Compound	Space group	Case	Functional	Remark	Result
F-terminated m-HfO₂(-111) (18.3 F nm⁻²)	-	O atom (bonded to Mo) of intact adsorbed MoOCl4, surface coverage 0.76 nm⁻²	r2SCAN on r2SCAN+rVV10 geometries	the surface is metastable, as it has a lower form	Bader effective charge of oxygen in the ground state -0.65 e; final-state partial charge on O from Bader analysis, including the charge of the core hole -0.44 e; ΔN_Bader of the adsorbate (core-hole state minus ground state, overestimates charge transfer) 0.07
hexagonal La2O3	P-3m1	Zr on La's site, charge -1, atom: O with 5 La at 2.48 to 2.81 Å, 3.4 Å from the defect	r²SCAN	-	ground-state partial charge on oxygen from Bader analysis -1.42 e; Bader charge difference Δq of O (defective minus pristine crystal) 0.02 e
(101)-oriented α-cristobalite SiO₂ with a single-silanol surface concentration of 4.9 × 10¹⁴ cm⁻²	-	O atom (in a molecule with no bond to the surface; bonded to C and Ni; one of 4 alike) of intact adsorbed Ni(acac)2, surface coverage 0.61 nm⁻²	r2SCAN on r2SCAN+rVV10 geometries	-	Bader effective charge of oxygen in the ground state -1.12 e; final-state partial charge on O from Bader analysis, including the charge of the core hole -0.70 e; ΔN_Bader of the adsorbate (core-hole state minus ground state, overestimates charge transfer) 0.07; initial-state O 1s CLS range over like atoms (max − min) 0.09 eV
monoclinic ZrO₂(001) hydroxylated to 7.5 bridged OH groups/nm²	-	surface O atom (bonded to H and 2 Zr, and to Al of the adsorbate; level with the adsorbate-free surface's top heavy atom) beside the adsorbed product of the step O-H* + AlMe2(OiPr) → O-AlMe(OiPr)* + CH4, surface coverage 0.93 nm⁻²	r2SCAN on r2SCAN+rVV10 geometries	the product may have lower forms	Bader effective charge of oxygen in the ground state -1.39 e; final-state partial charge on O from Bader analysis, including the charge of the core hole -1.04 e
ordered Hf₀.₅Zr₀.₅O₂	Pc	Ga–Ta complex (Ga_Hf–Ta_Hf), polar orthorhombic phase, Hf and Zr in alternate (001) planes, charge -2, atom: O with 1 Ta at 1.90 Å, 2 Zr at 2.13 to 2.23 Å and 1 O at 2.43 Å, 1.9 Å from the defect	r²SCAN	-	ground-state partial charge on oxygen from Bader analysis -1.26 e; Bader charge difference Δq of O (defective minus pristine crystal) 0.09 e